Nb5Ni (#65), (010) facet, 13.2 Å film
functional: DFT (PBEsol)
work function φ: 4.66 eV

SrPtSb (#187), (11-20) facet, 11.3 Å film
functional: DFT (LDA)
work function φ: 4.04 eV

PtB, (100) film, about 8 Å thick, with Ni for the outermost Pt
functional: DFT (PBEsol)
work function φ: 5.10 eV

fcc zirconium, (110) facet, 11.0 Å film
functional: DFT (r2SCAN)
work function φ: 3.16 eV
experiment: Zr (P63/mmc): work function 3.9 eV (thermionic emission)

HfCoSi (#62), (010) facet, 5.7 Å film
functional: vdW-DF2
work function φ: 4.65 eV

Ca2PdAl3 (P63/mmc), (10-10) surface, 4.8 Å film
functional: DFT (r2SCAN)
work function φ: 3.14 eV

Pd2Te3 (#167), (10-11) facet, 5.8 Å film
functional: DFT (r2SCAN)
work function φ: 4.92 eV

Sc3Se2S2 (C2/m), (110) surface, 7.0 Å film
functional: DFT (r2SCAN)
work function φ: 3.98 eV

Sc3Zr (#123), (110) facet, 11.3 Å film
functional: DFT (PBEsol)
work function φ: 3.11 eV

CoTeI, neutral iodine monovacancy in a sheet, 36-atom cell
functional: WC
work function φ: 4.79 eV

Mn2Ge (I4/mmm), (001) surface, 12.3 Å film
functional: v2-sregTM
work function φ: 4.26 eV

MnPtAl (#194), (11-20) facet, 6.4 Å film
functional: DFT (PBEsol)
work function φ: 4.82 eV

Co2PtNi2, (10-11) thin film, about 9 Å thick (on the ordered crystal's own axes), with Mn for the outermost Co
functional: DFT (r2SCAN)
work function φ: 4.48 eV

IrCu, (100) thin film, about 11 Å thick ({111} on the underlying cubic axes), with Al for the outermost Cu
functional: TASK
work function φ: 4.86 eV

Sb4STe5, tellurium-site bismuth (site 3 of 3) in a sheet, 1 in 10
functional: DFT (LDA)
work function φ: 5.03 eV

Mn2CoSn (#216), (110) facet, 8.4 Å film
functional: hybrid DFT (HSE06)
work function φ: 4.36 eV